{"compound": "Cl* on a-SiO₂, OH density 4.1 nm⁻²", "system": "coverage 0.69 per nm²", "method": "r²SCAN+rVV10", "remark": "one small patch, and a learned potential made the glass; the surface is metastable, as it has a lower form", "slab deformation energy [eV]": 0.27, "interaction energy of the deformed adsorbate and surface [eV]": -0.79, "ΔEc,nl on adsorption (nonlocal dispersion term) [eV]": -0.08, "ZPE change on adsorption [eV]": 0.02, "highest harmonic vibrational frequency of the adsorbate [cm-1]": 159}
{"compound": "EtOH adsorbed on hydroxylated monoclinic HfO2(001), with 7.6 bridging OH per nm²", "system": "coverage 0.95 per nm², intact", "method": "r²SCAN+rVV10", "slab deformation energy [eV]": 0.35, "deformation energy of the adsorbate [eV]": 0.05, "interaction energy of the deformed adsorbate and surface [eV]": -1.62, "ΔEc,nl on adsorption (nonlocal dispersion term) [eV]": -0.29}
{"compound": "Hf(NEtMe)4 adsorbed on Si0.5Ge0.5(100)-(2×1), with one H on each dimer atom", "system": "coverage 0.41 per nm², intact", "method": "r²SCAN+rVV10", "remark": "one random arrangement of the alloy", "slab deformation energy [eV]": 0.01, "deformation energy of the adsorbate [eV]": 0.05, "interaction energy of the deformed adsorbate and surface [eV]": -0.80, "ΔEc,nl on adsorption (nonlocal dispersion term) [eV]": -0.62}
{"compound": "NH adsorbed on the hydroxylated (0001) surface of α-Al₂O₃, with 15.3 bridging OH groups per nm²", "system": "coverage 0.73 per nm², intact", "method": "r²SCAN+rVV10", "remark": "at best metastable, as a reacted form is lower in r2SCAN+rVV10", "slab deformation energy [eV]": 0.53, "deformation energy of the adsorbate [eV]": 0.01, "interaction energy of the deformed adsorbate and surface [eV]": -1.03, "ΔEc,nl on adsorption (nonlocal dispersion term) [eV]": -0.13, "ZPE change on adsorption [eV]": 0.19, "highest harmonic vibrational frequency of the adsorbate [cm-1]": 3411}
{"compound": "NH₃/O-terminated TiN(111), the O filling every site of the would-be next N layer", "system": "coverage 1.08 per nm², intact", "method": "r²SCAN+rVV10", "remark": "an idealized termination", "slab deformation energy [eV]": 0.73, "deformation energy of the adsorbate [eV]": 0.01, "interaction energy of the deformed adsorbate and surface [eV]": -1.44, "ΔEc,nl on adsorption (nonlocal dispersion term) [eV]": -0.13, "ZPE change on adsorption [eV]": 0.13, "highest harmonic vibrational frequency of the adsorbate [cm-1]": 3577}
{"compound": "HCl on clean Co(0001)", "system": "coverage 1.19 per nm², intact", "method": "r²SCAN+rVV10", "remark": "at best metastable, as a reacted form is lower in r2SCAN+rVV10", "slab deformation energy [eV]": 0.04, "deformation energy of the adsorbate [eV]": 0.00, "interaction energy of the deformed adsorbate and surface [eV]": -0.33, "ΔEc,nl on adsorption (nonlocal dispersion term) [eV]": -0.16, "ZPE change on adsorption [eV]": 0.02, "highest harmonic vibrational frequency of the adsorbate [cm-1]": 2821}
{"compound": "CH₄ adsorbate on a clean GaN(101̄0) substrate", "system": "coverage 1.01 per nm², intact", "method": "r²SCAN+rVV10", "slab deformation energy [eV]": 0.01, "deformation energy of the adsorbate [eV]": 0.02, "interaction energy of the deformed adsorbate and surface [eV]": -0.31, "ΔEc,nl on adsorption (nonlocal dispersion term) [eV]": -0.13, "ZPE change on adsorption [eV]": 0.03, "highest harmonic vibrational frequency of the adsorbate [cm-1]": 3127}
{"compound": "CF₂ adsorbed on Si(111)-(1×1)-H with monolayer H termination of the top Si atoms", "system": "coverage 0.87 per nm², intact", "method": "r²SCAN+rVV10", "remark": "at best metastable, as a reacted form is lower in r2SCAN+rVV10", "slab deformation energy [eV]": 0.01, "deformation energy of the adsorbate [eV]": 0.00, "interaction energy of the deformed adsorbate and surface [eV]": -0.13, "ΔEc,nl on adsorption (nonlocal dispersion term) [eV]": -0.09, "ZPE change on adsorption [eV]": 0.02, "highest harmonic vibrational frequency of the adsorbate [cm-1]": 1201}
{"compound": "WCl₅ on a β-Si₃N₄(0001) substrate with OH and NH areal densities of 6.0 and 6.0 nm⁻², respectively", "system": "coverage 0.67 per nm², intact", "method": "r²SCAN+rVV10", "remark": "the surface is metastable, as it has a lower form; a bond of the surface opens", "slab deformation energy [eV]": 2.10, "deformation energy of the adsorbate [eV]": 1.05, "interaction energy of the deformed adsorbate and surface [eV]": -4.86, "ΔEc,nl on adsorption (nonlocal dispersion term) [eV]": -0.54, "ZPE change on adsorption [eV]": 0.03, "highest harmonic vibrational frequency of the adsorbate [cm-1]": 392}
{"compound": "SiMe3F adsorbed on hydroxylated anatase TiO2(001), with 4.7 terminal OH per nm²", "system": "coverage 0.78 per nm², intact", "method": "r²SCAN+rVV10", "remark": "the real surface's reconstruction is left out", "slab deformation energy [eV]": 0.02, "deformation energy of the adsorbate [eV]": 0.04, "interaction energy of the deformed adsorbate and surface [eV]": -0.66, "ΔEc,nl on adsorption (nonlocal dispersion term) [eV]": -0.28}
{"compound": "H₂S* on β-Ga₂O₃(010) fluorinated with 2.9 on-top and 8.7 bridging F per nm²", "system": "coverage 0.73 per nm², intact", "method": "r²SCAN+rVV10", "remark": "the surface is metastable, as it has a lower form", "slab deformation energy [eV]": 0.65, "deformation energy of the adsorbate [eV]": 0.02, "interaction energy of the deformed adsorbate and surface [eV]": -1.94, "ΔEc,nl on adsorption (nonlocal dispersion term) [eV]": -0.16, "ZPE change on adsorption [eV]": 0.10, "highest harmonic vibrational frequency of the adsorbate [cm-1]": 2687}
{"compound": "atomic Cl adsorbed on hydroxylated rutile SnO2(110), with 4.7 terminal OH and 4.7 bridging OH per nm²", "system": "coverage 0.78 per nm²", "method": "r²SCAN+rVV10", "slab deformation energy [eV]": 0.58, "interaction energy of the deformed adsorbate and surface [eV]": -1.31, "ΔEc,nl on adsorption (nonlocal dispersion term) [eV]": -0.11, "ZPE change on adsorption [eV]": 0.03, "highest harmonic vibrational frequency of the adsorbate [cm-1]": 185}
{"compound": "Cl* on clean GaP(110)", "system": "coverage 0.80 per nm²", "method": "r²SCAN+rVV10", "slab deformation energy [eV]": 1.05, "interaction energy of the deformed adsorbate and surface [eV]": -3.64, "ΔEc,nl on adsorption (nonlocal dispersion term) [eV]": -0.11, "ZPE change on adsorption [eV]": 0.03, "highest harmonic vibrational frequency of the adsorbate [cm-1]": 376}
{"compound": "adsorption system of SiF₄ on hydroxylated Y₂O₃(111) (bixbyite), 3.1 bridging OH nm^-2", "system": "coverage 0.52 per nm², intact", "method": "r²SCAN+rVV10", "slab deformation energy [eV]": 1.00, "deformation energy of the adsorbate [eV]": 3.63, "interaction energy of the deformed adsorbate and surface [eV]": -7.22, "ΔEc,nl on adsorption (nonlocal dispersion term) [eV]": -0.31, "ZPE change on adsorption [eV]": 0.02, "highest harmonic vibrational frequency of the adsorbate [cm-1]": 971}
{"compound": "TaCl₅ adsorbed on the hydroxylated monoclinic ZrO₂ (1̄11) surface (4.5 bridging OH/nm²)", "system": "coverage 0.75 per nm², intact", "method": "r²SCAN+rVV10", "remark": "a bond of the surface opens", "slab deformation energy [eV]": 2.88, "deformation energy of the adsorbate [eV]": 1.54, "interaction energy of the deformed adsorbate and surface [eV]": -7.37, "ΔEc,nl on adsorption (nonlocal dispersion term) [eV]": -0.63, "ZPE change on adsorption [eV]": 0.02, "highest harmonic vibrational frequency of the adsorbate [cm-1]": 370}
{"compound": "atomic Cl adsorbed on GaAs(100)-(2×2), ending in As-S pairs", "system": "coverage 0.78 per nm²", "method": "r²SCAN+rVV10", "slab deformation energy [eV]": 0.71, "interaction energy of the deformed adsorbate and surface [eV]": -2.94, "ΔEc,nl on adsorption (nonlocal dispersion term) [eV]": -0.13, "ZPE change on adsorption [eV]": 0.03, "highest harmonic vibrational frequency of the adsorbate [cm-1]": 325}
{"compound": "clean p(2×2) Ge(100) with tilted (buckled) surface dimers and adsorbed TaF₅", "system": "coverage 0.78 per nm², intact", "method": "r²SCAN+rVV10", "slab deformation energy [eV]": 0.25, "deformation energy of the adsorbate [eV]": 1.24, "interaction energy of the deformed adsorbate and surface [eV]": -2.62, "ΔEc,nl on adsorption (nonlocal dispersion term) [eV]": -0.27, "ZPE change on adsorption [eV]": 0.00, "highest harmonic vibrational frequency of the adsorbate [cm-1]": 710}
{"compound": "BuNH2 adsorbed on bare β-Mo2N(001)", "system": "coverage 0.69 per nm², intact", "method": "r²SCAN+rVV10", "remark": "the surface is metastable, as it has a lower form", "slab deformation energy [eV]": 0.13, "deformation energy of the adsorbate [eV]": 0.07, "interaction energy of the deformed adsorbate and surface [eV]": -2.00, "ΔEc,nl on adsorption (nonlocal dispersion term) [eV]": -0.52}
{"compound": "H2O adsorbed on graphite(0001)", "system": "coverage 0.77 per nm², intact", "method": "r²SCAN+rVV10", "slab deformation energy [eV]": 0.00, "deformation energy of the adsorbate [eV]": 0.00, "interaction energy of the deformed adsorbate and surface [eV]": -0.14, "ΔEc,nl on adsorption (nonlocal dispersion term) [eV]": -0.08, "ZPE change on adsorption [eV]": 0.02, "highest harmonic vibrational frequency of the adsorbate [cm-1]": 3889}
{"compound": "benzotriazole adsorbed on a free monolayer of MoS2", "system": "coverage 0.72 per nm², intact", "method": "r²SCAN+rVV10", "slab deformation energy [eV]": 0.00, "deformation energy of the adsorbate [eV]": 0.00, "interaction energy of the deformed adsorbate and surface [eV]": -0.63, "ΔEc,nl on adsorption (nonlocal dispersion term) [eV]": -0.44}
{"compound": "C₂H₄ on clean Mo(110)", "system": "coverage 0.89 per nm², intact", "method": "r²SCAN+rVV10", "remark": "at best metastable, as a reacted form is lower in r2SCAN+rVV10", "slab deformation energy [eV]": 0.14, "deformation energy of the adsorbate [eV]": 2.24, "interaction energy of the deformed adsorbate and surface [eV]": -4.42, "ΔEc,nl on adsorption (nonlocal dispersion term) [eV]": -0.31, "ZPE change on adsorption [eV]": -0.03, "highest harmonic vibrational frequency of the adsorbate [cm-1]": 3071}
{"compound": "Zr(NMe2)4 adsorbed on bare C54-TiSi2(001)", "system": "coverage 0.64 per nm², intact", "method": "r²SCAN+rVV10", "remark": "the thin slab distorts; the surface is metastable, as it has a lower form; a bond of the surface opens", "slab deformation energy [eV]": 0.93, "deformation energy of the adsorbate [eV]": 2.30, "interaction energy of the deformed adsorbate and surface [eV]": -6.85, "ΔEc,nl on adsorption (nonlocal dispersion term) [eV]": -1.04}
{"compound": "benzene adsorbed on bare Cu2O(111)", "system": "coverage 0.81 per nm², intact", "method": "r²SCAN+rVV10", "slab deformation energy [eV]": 0.48, "deformation energy of the adsorbate [eV]": 0.09, "interaction energy of the deformed adsorbate and surface [eV]": -1.79, "ΔEc,nl on adsorption (nonlocal dispersion term) [eV]": -0.45}
{"compound": "MoO2Cl2 adsorbed on bare wurtzite ZnO(10-10)", "system": "coverage 0.75 per nm², intact", "method": "r²SCAN+rVV10", "remark": "partly dissociated, with a bond stretched by over 18%; at best metastable, as a reacted form is lower in r2SCAN+rVV10", "slab deformation energy [eV]": 1.42, "deformation energy of the adsorbate [eV]": 2.69, "interaction energy of the deformed adsorbate and surface [eV]": -6.90, "ΔEc,nl on adsorption (nonlocal dispersion term) [eV]": -0.42, "ZPE change on adsorption [eV]": 0.03, "highest harmonic vibrational frequency of the adsorbate [cm-1]": 1028}